Computed values

When an In atom (neighbours O at 2.05, 2.14, 2.29 and 2.41 Å; nearest metal Ga at 3.03 Å; 2.38 Å from the defect) with the most spin in its sphere at an O vacancy holding one H (charge 0; as H on metal; the missing O was bonded to 2 In, 1 Ga and 1 Zn; nearest metals In at 1.6 Å, Ga at 2.3 Å, Zn at 2.3 Å, In at 2.4 Å and Ga at 3.4 Å) in amorphous InGaZnO4 (cooled at 3 K/ps) is calculated with r²SCAN (remark: a learned potential made the glass; it may ionize in a larger cell; this form is never the stable one in HSE06), the atomic s spin population ρs in the PAW sphere is 0.223 electrons, the p-orbital spin population in the atom's PAW sphere is 0.108 electrons and the local d spin magnetization in the PAW sphere is -0.006 electrons.